## TiMo3B4 [Pmm2]
HSE06 results
theoretical bandgap: 0.0 eV